According to PBEsol, ZnGeO3 ilmenite (+3% (11-20) biaxial strain) (remark: doubtful: a label or description may not fit the structure that was computed) has a static dielectric constant of 14.3. According to HISS, LaZnSi (space group I41md) has a density of states within about 0.2 eV of the Fermi level of 0.486 states/eV per atom, a shear modulus (Hill average) of 66.42 GPa, a Young's modulus (Hill average) of 157.1 GPa, an elastic constant C11 of 154.6 GPa, an elastic constant C12 of 44.16 GPa and an elastic constant C13 of 38.82 GPa.